DFT results

PBEsol run on Zr2AuAg (space group P4mm, no. 99), (110) surface, film thickness 4.9 Å finished: work function = 4.2 eV
r²SCAN+SOC run on Ti3Ir (space group Immm, no. 71), (010) surface, film thickness 6.6 Å finished: work function = 4.5 eV
r²SCAN run on CaFeCoC2 (space group I-4m2, no. 119), (100) surface, film thickness 5.1 Å finished: work function = 4.2 eV
PBEsol run on Fe3RhCo2 (space group P4/mmm, no. 123), (110) surface, film thickness 6.0 Å finished: work function = 4.9 eV
PBEsol run on Ca2Rh6B (space group Fm-3m, no. 225), (111) surface, film thickness 18.7 Å finished: work function = 4.0 eV
PBEsol run on Sr2Pd2Ga (space group Fdd2, no. 43), (100) surface, film thickness 10.1 Å finished: work function = 3.0 eV
SG4 run on Pd5Au (space group Cmmm, no. 65), (100) surface, film thickness 7.8 Å finished: work function = 5.1 eV
PBEsol run on Sr2PdAg (space group Fm-3m, no. 225), (110) surface, film thickness 13.2 Å finished: work function = 2.5 eV
r²SCAN+SOC run on LaSc2Ga4 (space group Immm, no. 71), (010) surface, film thickness 8.3 Å finished: work function = 3.7 eV
r²SCAN run on Ti3Zn2N (space group P4132, no. 213), (001) surface, film thickness 6.8 Å finished: work function = 3.8 eV
r²SCAN run on Mo2Sb3 (space group C2/m, no. 12), (100) surface, film thickness 5.9 Å finished: work function = 5.0 eV
PBEsol run on PtBiS (space group P213, no. 198), (001) surface, film thickness 12.6 Å finished: work function = 4.5 eV